crystal; system; functional; remark; formation energy of the defect in the 0 charge state [eV]
N on O's site in amorphous InGaZnO4 of low density (5.53 g/cm³); at an O site originally bonded to Ga at 1.86 Å, Zn at 1.94 Å, In at 2.32 Å, In at 2.40 Å, Fermi level at the conduction band minimum, against ½N2 and ½O2; DFT-r2SCAN; "a learned potential made the glass; not checked against measurements, and a related check on crystals missed; a single hole may be bound too weakly; one site in one model"; 4.85